Computed values

r2SCAN+rVV10 predicts that HNMe2 adsorbed on α-cristobalite SiO2(101) with 4.9 single silanols per nm² (molecular adsorbate, areal density 0.61 nm⁻²) has a slab deformation energy of 0.38 eV, a ΔE_def of the adsorbate of 0.01 eV, an interaction energy of the deformed adsorbate and surface of -1.28 eV and a nonlocal vdW term of the adsorption energy of -0.18 eV. DD-PBE0 on HSE06 geometries predicts that an Ag_Si center in Si (charge 0, spin 1/2, about Cs symmetry, nucleus: Si with 4 Si at 2.35 to 2.36 Å, 6.71 Å from the atom with the most spin, mean of 2 alike) (remark: not the lowest state that a search found; not HSE06's ground state; may be spin-contaminated; sensitive to the k-mesh) has a ∫(ρ↑ − ρ↓) dV over the atom's Voronoi cell of 0.029 electrons. HSE06 on r2SCAN geometries predicts that Si3Ge (P-4m2) with Sb on 12.5% of the Ge sites (1.5×10²¹ cm⁻³) (ordered alloy, periodic array of neutral dopants, at the undoped r2SCAN lattice, no spin-orbit coupling) (remark: not checked against measurements; the sampled k-points may miss some valleys) has a Fermi energy E_F above the conduction-band minimum (CBM) of 0.638 eV. r2SCAN+rVV10 gives the etch step CF4(g) → CF3 (on 1 O) + F (on 2 In) (CF4 breaking its C-F bond) on adsorbate-free bixbyite In2O3(111) (periodic slab with a lateral area of 1.78 nm²) (remark: not checked against measurements) an E_act (adsorbed reactants → TS) of 2.01 eV, an E_TS (relative to separated reactants) of 1.67 eV, a reverse barrier height of 3.99 eV and an overall forward barrier (maximum energy rise between any two states in reaction order) of 2.01 eV. DD-PBE0 on HSE06 geometries gives an Al_Hf center in monoclinic HfO2 [P2_1/c, no. 14] (charge +1, spin 1, about C1 symmetry, nucleus: Hf with 7 O at 2.03 to 2.25 Å, 2.25 Å from the atom with the most spin) (remark: a lower, rearranged state exists; the isotropic part lacks core polarization) a ¹⁷⁷Hf Fermi contact hyperfine interaction of -14.6 MHz and an axial part (A∥ − A_iso)/2 of the ¹⁷⁷Hf hyperfine tensor of -0.53 MHz. DFT (PBEsol) predicts that a lone Rh adatom on an Pd-doped Rh(111) surface (1/4 of top-layer sites substituted) (remark: the same calculation in r2SCAN+rVV10 missed its lab check on metal adatoms; functionals disagree on its spin; the added element's arrangement is assumed) has an adsorption energy relative to the free atom (negative = bound) of -5.018 eV. r2SCAN meta-GGA predicts that Cl/NiAl(110), CsCl-type substrate, one adsorbed Cl atom per cell (surface unit cell of area 93 Å²) (remark: not checked against measurements) has a k∥-conserving fraction of electron reflection of 0.76 and a fraction of electrons reflected into a different band of 0.08. ωB97M-V//ωB97X-D3(BJ) gives gaseous Al(NH3) (name: amminealuminium) (remark: a structure keeps a stray imaginary mode) a spin degeneracy of the electronic ground state of 2. RPBE//rev-vdW-DF2 predicts that the reaction RuCp2(g) + CH3OH(g) → Ru(s) + 2 CpH(g) + HCHO(g) (remark: this method missed its lab check, putting depositions too far uphill) has an electronic energy change of the reaction, ΔE of 1.09 eV, a reaction Gibbs energy at 200 °C with all gaseous species at partial pressures of 1 bar of 0.05 eV, a reaction Gibbs energy at 300 °C with all gaseous species at partial pressures of 1 bar of -0.14 eV and a reaction Gibbs energy at 400 °C with all gaseous species at partial pressures of 1 bar of -0.32 eV. LAK on r2SCAN geometries predicts that an O atom (bonded to 1 In, 1 Ga and 1 Zn; 2.90 Å from the defect) at an O vacancy holding one H (charge -1; as H on metal; the missing O was bonded to 2 In, 1 Ga and 1 Zn; nearest metals Ga at 1.8 Å, In at 1.9 Å, Zn at 2.6 Å, In at 3.0 Å and Ga at 3.6 Å) in a-In–Ga–Zn–O with cation ratio In:Ga:Zn = 1:3:2 (remark: such values missed their lab check; a learned potential made the glass; it may ionize in a larger cell; metals trap two of the electrons, and in HSE06 such forms are almost never as stable as charge +1) has a ¹⁷O quadrupole coupling C_Q (eQV_zz/h) of 4.87 MHz. HSE06 on r2SCAN+rVV10 geometries gives Hf0.5Zr0.5O2:Al (Pca2₁, 12.5% cation-site substitution, 3.12% of O sites vacant for charge balance) ((111)-oriented film at 0% biaxial strain, single Hf14Zr14Al4O62 special quasirandom structure) (remark: not checked against measurements; the polar phase is strongly distorted; a more distorted form of the stress-free polar phase is lower) a calculated band gap E_g (counting any defect levels) of 4.94 eV. r2SCAN+rVV10//rev-vdW-DF2 gives Co(tmeda)Cl2 adsorbed on Co/Si-terminated CoSi(100) precovered with 14.1 Si per nm² (1.56 nm² cell, tmeda: tetramethylethylenediamine) (remark: the same calculation in rev-vdW-DF2 missed its lab check on clean surfaces; the surface itself rearranges; an adsorbed state may be short-lived; the slab's lower magnetic state isn't used) an adsorption energy, with more negative values meaning stronger binding of -1.44 eV. r2SCAN + Landauer transport predicts that the Σ65 (740)[001] symmetric tilt grain boundary in fcc Al (remark: this method missed its lab check) has an ASR (area-specific resistance) of 0.403 fΩ m², a mean electron reflectance of 36.0 % and a Landauer conductance per unit area of 0.8944 ×10¹⁵ S/m². r2SCAN meta-GGA gives a Ga atom (neighbours O at 1.84, 1.90 and 1.91 Å; nearest metal Zn at 2.74 Å; 1.82 Å from the defect) with the most spin in its sphere at an O vacancy (charge +1; the missing O was bonded to 2 Ga and 1 Zn; nearest metals Zn at 1.5 Å, Ga at 1.8 Å, Ga at 3.0 Å, Ga at 3.1 Å and Ga at 3.3 Å) in amorphous Ga-Zn oxide (Ga:Zn = 1:1) (remark: not checked against measurements; a learned potential made the glass; this method's Ga and In couplings were 30 to 70% too small in two measured radicals; the isotropic part lacks core polarization; this form is never the stable one in HSE06) an isotropic hyperfine coupling a_iso of gallium-69 of 2183 MHz, a principal hyperfine parameter A_ii(⁶⁹Ga), smallest by absolute value of 2120 MHz, an intermediate-magnitude principal component of the gallium-69 hyperfine interaction of 2121 MHz and a ⁶⁹Ga hyperfine principal value (largest in magnitude) of 2306 MHz. HSE06-D3(BJ)//r2SCAN+rVV10 gives the etch step *OH + *OH → *O + H2O(g) (H2O forming from OH and a neighbouring OH; once the site has reacted with 2 HCl) on (001)-oriented tetragonal SrTiO3 with a clean SrO-terminated surface (lateral cell area of 1.21 nm²) (remark: not checked against measurements; a higher saddle may lie on the way; the initial surface may have a lower form; the saddle covers only a later part of the step) an E_a of 0.51 eV and a highest overall barrier between any state and a later state, with the desorption step counted of 1.54 eV. PBE0-D3(BJ)//ωB97X-D3(BJ) gives the gas-phase DEA pathway of Fe(NO)2 with Fe(NO)⁻ as the ionic fragment and NO as the neutral fragment (remark: not checked against measurements) a minimum energy thermochemically required for the reaction at 0 K of 1.22 eV.